Calculated properties

At the r²SCAN level, InIr2U2 (P4/mbm) shows a K0 of 136 GPa. According to r²SCAN, Co2HoB2 (I4/mmm) has a K0 of 157 GPa.